## α-Cu3V2O8 (space group P-1), Ta substituting for V, 1 in 4
hybrid DFT (HSE06) results
remark: doubtful: it includes the strain energy of another functional's geometry
substitutional energy: -1.02 eV

## MoRu4Al3 (space group I4/mmm, No. 139), Ag-for-Ru substitution, substituted fraction x = 1/16
hybrid DFT (HSE06) results
remark: doubtful
substitutional energy: 1.71 eV

## AgCuZnGeTe4 (space group I-4), Cd substituting for Zn, 1 in 5
MACE-MPA-0 (machine-learned potential) results
substitutional energy: -0.04 eV

## In5NAs3Sb (space group R3m, No. 160), Se-for-Sb substitution, substituted fraction x = 1/4
DFT (r2SCAN) results
substitutional energy: -1.17 eV

## Ti2CuAl (space group P3m1, No. 156), Si-for-Al substitution (next to 6 Al, 3 Cu and 3 Ti), substituted fraction x = 1/8
hybrid DFT (HSE06) results
remark: doubtful: the cell isn't fully relaxed
substitutional energy: 0.20 eV

## Cu2In (space group Fd-3m), Cd substituting for In, 1 in 8
hybrid DFT (HSE06) results
remark: doubtful
substitutional energy: 0.32 eV

## WMo2Al8 (space group C2/m, No. 12), Hg-for-Al substitution (next to 8 Al, 3 Mo and 1 W), substituted fraction x = 1/24
r2SCAN+SOC results
substitutional energy: 1.85 eV

## K3Na2I5 (space group Immm), S substituting for I (next to 4 K and 2 Na), 1 in 15
hybrid DFT (HSE06) results
substitutional energy: 2.59 eV

## Nb3Au2 (space group I4/mmm, No. 139), Cr-for-Au substitution, substituted fraction x = 1/10
r2SCAN+rVV10 results
substitutional energy: 1.18 eV

## GeBi4Te7 (space group P-3m1), Nb substituting for Bi (site 2 of 2), 1 in 12
MACE-MPA-0 (machine-learned potential) results
remark: doubtful: it includes the strain energy of another functional's geometry
substitutional energy: 0.58 eV

## Ag3SF2 (space group C2/m, No. 12), P-for-S substitution, substituted fraction x = 1/5
vdW-DF-C09 results
remark: doubtful: it includes the strain energy of another functional's geometry
substitutional energy: 1.19 eV

## La3Pd2CuAl3 (space group P31m, No. 157), Zr-for-La substitution, substituted fraction x = 1/9
DFT (r2SCAN) results
remark: doubtful: it includes the strain energy of another functional's geometry
substitutional energy: 0.58 eV

## BaSr3Sb2O (space group I4mm, No. 107), F-for-O substitution, substituted fraction x = 1/5
DFT (LDA) results
remark: doubtful: it includes the strain energy of another functional's geometry
substitutional energy: 0.57 eV

## TaW3S2Se6 (space group Pmm2, No. 25), Te-for-Se substitution (site 1 of 3), substituted fraction x = 1/12
rVV10 results
substitutional energy: 0.79 eV

## ordered CdS0.5Te0.5 (space group P3m1, No. 156), As-for-S substitution (site 2 of 3), substituted fraction x = 1/9
PET-MAD-S 1.6 (machine-learned potential) results
substitutional energy: 1.54 eV

## CuGe2As3 (space group Cc), Al substituting for Ge (site 1 of 2), 1 in 12
vdW-DF-cx results
remark: doubtful: it includes the strain energy of another functional's geometry
substitutional energy: -0.73 eV

## cubic BaSi2, Ge-for-Si substitution, substituted fraction x = 1/32
DFT (LDA) results
remark: doubtful: it includes the strain energy of another functional's geometry
substitutional energy: -0.14 eV

## MgCd2S3 (space group Immm), Br substituting for S (site 2 of 2), 1 in 15
r2SCAN+D3(BJ) results
substitutional energy: 0.46 eV

## Ta5Mo (space group P-3m1, No. 164), W-for-Mo substitution, substituted fraction x = 1/6
MACE-MPA-0 (machine-learned potential) results
substitutional energy: 0.11 eV

## ZrSn4S4Se6 (space group P3m1), P substituting for Se (site 4 of 6), 1 in 18
rVV10 results
substitutional energy: 1.68 eV

## Nb4ZnAlC2 (space group P-6m2, No. 187), Zr-for-Nb substitution (site 1 of 2), substituted fraction x = 1/16
r2SCAN+SOC results
substitutional energy: -0.40 eV

## Pt3Ag2 (space group P1), Mg substituting for Ag (site 3 of 4), 1 in 12
r2SCAN+rVV10 results
substitutional energy: -2.02 eV

## Cu2ZnSiS4 (space group Pmn21), Sb substituting for Cu, 1 in 8
r2SCAN+D3(BJ)+SOC results
remark: doubtful: it includes the strain energy of another functional's geometry
substitutional energy: 3.46 eV

## ordered In0.4Ga0.6N (space group I-4m2, No. 119), P-for-N substitution (site 2 of 3), substituted fraction x = 1/25
r2SCAN+rVV10 results
substitutional energy: 1.44 eV